Simulation summary

Sr18La2MgRu9O40 (C2/m) was studied in HSE06, where its calculated gap of one spin equals 1.43 eV.
Within HSE06, pyrite-type rhodium(IV) oxide is found to have a calculated gap of one spin of 2.30 eV.
Within HSE06, BaLa(BO3)2 (C2/c) is found to have a calculated gap of one spin of 7.01 eV.
Ca2Co2O5 (Pbcm) was studied in HSE06, where its calculated gap of one spin equals 3.64 eV.
LaAm2N3 (C2/m) was studied in HSE06, where its calculated gap of one spin equals 1.46 eV.
CsFeUSe3 (Cmcm) was studied in HSE06, where its calculated gap of one spin equals 2.86 eV.
CsBa2Mn2H11 (I4/mmm) was studied in HSE06, where its calculated gap of one spin equals 4.73 eV.
Fe2RhO6 (P42/mnm) was studied in HSE06, where its calculated gap of one spin equals 2.20 eV.